compound & case & theory & remark & result \\
\hline
reaction Sc(Me-amd)3* → Sc(Me-amd)2* + Me-amd* on Al/Sc-terminated Al3Sc(111) precovered with 10.3 Sc per nm² & 2.03 nm² cell, Me-amd: N,N'-dimethylacetamidinate & optB88-vdW//rev-vdW-DF2 & the same calculation in rev-vdW-DF2 missed its lab check on clean surfaces' barriers; the surface itself rearranges; the program warned about an electronic state & activation energy from the adsorbed reactant 0.24 eV; transition-state energy relative to the gas-phase reactant -7.07 eV; TS energy shift, covered minus clean surface, gas-referenced -4.47 eV \\
surface reaction CHCCHCHC_ads → CHCHC_ads + CHC_ads over Ir(100) & - & rev-vdW-DF2 & this method missed its lab check & activation energy from the adsorbed reactant 1.71 eV \\
reaction Al(CH3)(Cp)* → Al(Cp)* + CH3* on Al-terminated D023-ZrAl3(110) & - & RPBE//rev-vdW-DF2 & - & activation energy from the adsorbed reactant 0.06 eV \\
reaction MoCpN(CO)* → MoCpN* + CO* on Mo(110) precovered with 10.7 O per nm² & 1.12 nm² cell & rev-vdW-DF2 & this method missed its lab check on clean surfaces' barriers; the layer rearranges into a higher form than its reference, and a lower one may exist; the layer has a lower arrangement that the search missed; the barrier may be far too high, as the path may not begin at the reactant's lowest pose & activation energy from the adsorbed reactant 1.47 eV \\
reaction Hf(MeCp)(NH3)* → Hf(MeCp)* + NH3* on Hf/N-terminated HfN(100) & - & r2SCAN+rVV10//rev-vdW-DF2 & the same calculation in rev-vdW-DF2 missed its lab check & activation energy from the adsorbed reactant 0.63 eV \\
surface reaction SiH$_{2}$I$_{2}$(ads) → SiH$_{2}$I(ads) + I(ads) on Ni/Si-terminated NiSi(111) initially covered with PF$_{3}$ at 2.6 per nm² & 1.16 nm² cell & optB88-vdW//rev-vdW-DF2 & the same calculation in rev-vdW-DF2 missed its lab check on clean surfaces' barriers; it may split as it lands; the layer rearranges into a higher form than its reference, and a lower one may exist & activation energy from the adsorbed reactant 0.52 eV \\
reaction (Cp)* → cyclo[CCHCHCHCH]* + H* on Al-terminated RuAl(100) precovered with 3.7 I per nm² & 1.07 nm² cell & r2SCAN+rVV10//rev-vdW-DF2 & the same calculation in rev-vdW-DF2 missed its lab check on clean surfaces' barriers & activation energy from the adsorbed reactant 2.15 eV; reverse E$_{a}$ relative to isolated adsorbed products 1.58 eV; TS energy shift, covered minus clean surface, gas-referenced 0.51 eV \\
reaction Al(CH3)(Cp)* → Al(Cp)* + CH3* on Al-terminated NiAl(100) & - & RPBE//rev-vdW-DF2 & an adsorbate's ring lies on the surface, and has nearly left its metal; the saddle is mainly another motion than the bond's breaking & activation energy from the adsorbed reactant 0.85 eV \\
the reaction H2O* → OH* + H* on Rh(111) precovered with 2.5 Me-amd per nm² & 1.57 nm² cell, Me-amd: N,N'-dimethylacetamidinate & RPBE//rev-vdW-DF2 & - & activation energy from the adsorbed reactant 1.28 eV; reverse E$_{a}$ relative to isolated adsorbed products 0.92 eV \\
reaction Al(Me-amd)(CH$_{3}$)* → Al(Me-amd)* + CH$_{3}$* on Cu(111) & Me-amd: N,N'-dimethylacetamidinate & r2SCAN+rVV10//rev-vdW-DF2 & the same calculation in rev-vdW-DF2 missed its lab check & activation energy from the adsorbed reactant 0.87 eV \\
N$_{2}$H$_{4}$* dissociation to NH$_{2}$NH* + H* on C$_{2}$H$_{5}$/Ru(10$\bar{1}$5) with 5.9 C$_{2}$H$_{5}$ species/nm² & 1.35 nm² cell & r2SCAN+rVV10//rev-vdW-DF2 & the same calculation in rev-vdW-DF2 missed its lab check on clean surfaces' barriers; the layer has a lower arrangement that the search missed; the barrier may be too high, as the path starts above the reactants' lowest state; the search may have missed a lower arrangement of the layer & activation energy from the adsorbed reactant 0.73 eV; TS energy shift, covered minus clean surface, gas-referenced 1.07 eV \\
acac elimination, SiI$_{2}$OC(CH$_{3}$)(CHC(CH$_{3}$)(O))* → acac* + SiI$_{2}$*, on Sc/Si-terminated ScSi(010) (c < a < b axis convention) & acac: acetylacetonate & r2SCAN+rVV10//rev-vdW-DF2 & the same calculation in rev-vdW-DF2 missed its lab check; only an estimate, as no saddle converged; a reactant or product has no intact minimum; further bonds break past the saddle & activation energy from the adsorbed reactant 0.39 eV \\
reaction AlH(EtCp)* → Al(EtCp)* + H* on Al-terminated Ni2Al3(10-11) & - & optB88-vdW//rev-vdW-DF2 & the same calculation in rev-vdW-DF2 missed its lab check & activation energy from the adsorbed reactant 0.06 eV \\
the reaction TaCl* → Ta* + Cl* on Al-terminated Al3Ta(110) precovered with 2.9 I per nm² & 1.4 nm² cell & r2SCAN+rVV10//rev-vdW-DF2 & the same calculation in rev-vdW-DF2 missed its lab check on clean surfaces' barriers; an adsorbed state may be short-lived & activation energy from the adsorbed reactant 0.43 eV; reverse E$_{a}$ relative to isolated adsorbed products 0.24 eV \\
CCOH* → CCO* + H* on Al/Cu-terminated η2-CuAl(001) (axes b < c < a) & - & r2SCAN+rVV10//rev-vdW-DF2 & the same calculation in rev-vdW-DF2 missed its lab check & activation energy from the adsorbed reactant 0.77 eV \\
the reaction cyclo[CH2CH2CHCHCH]* → CpH* + H* on Si-terminated Mo5Si3(110) & - & r2SCAN+rVV10//rev-vdW-DF2 & the same calculation in rev-vdW-DF2 missed its lab check & activation energy from the adsorbed reactant 0.50 eV \\
Cu(hfac)(cod)* → Cu(cyclo[CH$_{2}$CH$_{2}$CHCHCH$_{2}$CHCHCH])(hfac)* + H* on θ-CuAl$_{2}$(001), Al-terminated, + 1.6 CH$_{3}$CH(CH$_{2}$)CH$_{3}$/nm² & 1.83 nm² cell, cod: 1,5-cyclooctadiene, hfac: hexafluoroacetylacetonate & r2SCAN+rVV10//rev-vdW-DF2 & the same calculation in rev-vdW-DF2 missed its lab check on clean surfaces' barriers; the surface itself rearranges; an adsorbed state may be short-lived; it may split as it lands; the layer has a lower arrangement that the search missed & activation energy from the adsorbed reactant 1.76 eV \\
reaction Pt(CH2CHCH2)2* → Pt(CH2CHCH2)* + CH2CHCH2* on Si-terminated PtSi(011) (axes b < a < c) precovered with 5.7 Cl per nm² & 1.58 nm² cell & RPBE//rev-vdW-DF2 & the saddle is mainly another motion than the bond's breaking; the reactant is unbound in this method, so this means little & activation energy from the adsorbed reactant 0.11 eV \\
SiH$_{2}$I$_{2}$* → SiHI$_{2}$* + H* on Si-terminated C54-TiSi$_{2}$(111) with preadsorbed N(CH$_{3}$)$_{2}$ at 3.7 nm⁻² & 1.36 nm² cell & optB88-vdW//rev-vdW-DF2 & the same calculation in rev-vdW-DF2 missed its lab check on clean surfaces' barriers; it may split as it lands & activation energy from the adsorbed reactant 1.02 eV \\
the reaction Si3H8* → SiH3SiHSiH3* + H* on Si-terminated CoSi2(111) precovered with 3.4 acac per nm² & 1.49 nm² cell, acac: acetylacetonate & rev-vdW-DF2 & this method missed its lab check on clean surfaces' barriers; the layer has a lower arrangement that the search missed; the barrier may be too high, as the path starts above the reactants' lowest state; the surface itself rearranges; the layer rearranges into a higher form than its reference, and a lower one may exist; the barrier may be too low, as DFT didn't follow the whole path & activation energy from the adsorbed reactant 0.93 eV; transition-state energy relative to the gas-phase reactant 0.58 eV \\
dissociation of adsorbed Ta(CH$_{3}$)$_{3}$Cl$_{2}$ into adsorbed Ta(CH$_{2}$)(CH$_{3}$)$_{2}$Cl$_{2}$ and adsorbed H on the Si-terminated (10$\bar{1}$2) surface of TaSi$_{2}$ precovered with 13.8 H per nm² & 1.53 nm² cell & RPBE//rev-vdW-DF2 & the surface itself rearranges; the reactant is unbound in this method, so this means little & activation energy from the adsorbed reactant 2.28 eV \\
SiClI$_{3}$* → SiClI$_{2}$* + I* on Si-terminated HfSi(210) (b < c < a) & - & r2SCAN+rVV10//rev-vdW-DF2 & the same calculation in rev-vdW-DF2 missed its lab check; an adsorbate has partly split; a pose with a barely broken bond is lower; it probably has a faster way to split & activation energy from the adsorbed reactant 0.03 eV \\
reaction Ti(cyclo[CCHCHCHCH])(Cp)* → Ti(Cp)* + cyclo[CCHCHCHCH]* on Si/Ti-terminated Ti5Si3(0001) & - & rev-vdW-DF2 & this method missed its lab check; the program warned about an electronic state; an adsorbate's ring lies on the surface, and has nearly left its metal; the path may rise further; only an estimate, as no saddle converged & activation energy from the adsorbed reactant 0.70 eV \\
on Pt(111), the step BHOC(CH$_{3}$)(CHC(CH$_{3}$)(O))(a) → acac(a) + BH(a) & acac: acetylacetonate & optB88-vdW//rev-vdW-DF2 & the same calculation in rev-vdW-DF2 missed its lab check & activation energy from the adsorbed reactant 1.09 eV \\